Computed values

AlGa$_2$In$_3$Se$_3$Te$_3$, sheet by HSE (remark: doubtful) → ionization energy 5.28 eV
AsBi$_2$Sb$_3$Se$_4$Te$_5$, sheet by DFT-LDA (remark: doubtful) → ionization energy 5.15 eV
Ga6Te3SeS2, neutral Te-on-S antisite in a sheet, 36-atom cell by rev-vdW-DF2 (remark: doubtful) → ionization energy 5.40 eV
Mg$_2$OS(110) surface (P4/mmm), 9.7-Å-thick slab by PBE0@PBE → ionization energy 6.98 eV
3C-CSi(110) surface, film thickness: 9.3 Å, termination: H by r2SCAN+D4 → ionization energy 5.31 eV
beta-AlGaO$_3$(100) surface, 6.0-Å-thick slab by GGA-PBE → ionization energy 7.16 eV
GeS, sheet by HSEsol → ionization energy 4.82 eV
orthorhombic tridymite (O$_2$Si) (C222$_1$), (110) surface plane, 13.2-Å-thick slab by GGA-PBE → ionization energy 6.49 eV; vs expt.: O2Si (amorphous): ionisation energy = 9.4 eV
HP3-S$_2$Si(110) surface, 9.7-Å-thick slab by r²SCAN → ionization energy 7.01 eV
AlAs$_3$Ga$_2$(11$\bar{2}$0) surface (P3m1), 8.1-Å-thick slab by PBE+D3(BJ) → ionization energy 5.10 eV
wakefieldite (O$_4$VY), (100) surface plane, 10.7-Å-thick slab by HSE → ionization energy 8.35 eV
SnPtSe4 (C2/m), sheet, 1 layer by rev-vdW-DF2 → ionization energy 5.63 eV
GaInSe$_2$ (Cm), sheet, number of layers: 2 by PBE0@PBE (remark: doubtful) → ionization energy 6.36 eV
Hg$_3$SeTe$_4$Zn$_2$(11$\bar{2}$0) surface (R3m), 6.6-Å-thick slab by DFT-LDA → ionization energy 5.25 eV
B3 BeTe(110) surface, 13.9-Å-thick slab by r2SCAN+D4 → ionization energy 5.47 eV
BiSeTeTl(11$\bar{2}$0) surface (R3m), 4.4-Å-thick slab by r²SCAN → ionization energy 4.92 eV
Ge$_3$Si$_2$Sn(100) surface (I$\bar{4}$m2), film thickness: 6.1 Å, termination: H by DFT-LDA → ionization energy 4.35 eV
AuH$_4$Li$_3$O$_4$ (Cm), sheet, number of layers: 2 by PBE0@PBE (remark: doubtful) → ionization energy 4.89 eV
tetragonal BiClO (P4/nmm), sheet, 1 ML by PBE+D4 → ionization energy 7.42 eV
CuInO$_2$(11$\bar{2}$0) surface (P3m1), 5.2-Å-thick slab by GGA-PBE → ionization energy 4.67 eV
zinc-blende AlAs (F-43m), (110) surface, 10.1 Å film by vdW-DF-C09 → ionization energy 5.29 eV; vs expt.: AlAs (F-43m): ionisation energy = 6 eV
beta-N$_4$Si$_3$(0001) surface, 7.3-Å-thick slab by r²SCAN → ionization energy 5.95 eV
CoGeIrSi(100) surface (P2$_1$), 4.6-Å-thick slab by r²SCAN → ionization energy 4.86 eV
Ge$_3$H, sheet by r²SCAN → ionization energy 4.53 eV